DFT results

Compound & Space group & Functional & Remark & Average volume per atom [A^3/atom] \\
\hline
Cu₅Rh & P4/mmm, no. 123 & PET-MAD-S 1.6 (machine-learned potential) & - & 11.9 \\
V₂NbWC₃ & Cm, no. 8 & MACE-MPA-0 (machine-learned potential) & - & 11.0 \\
BiMnZr₃Sc₃Sb & P6̄, no. 174 & DFT (PBEsol) & doubtful: it relaxed to a cell whose proportions differ from the given one's by over 8% & 21.5 \\
Ni₂La₂GeP & Amm2, no. 38 & SevenNet-0 (machine-learned potential) & - & 20.4 \\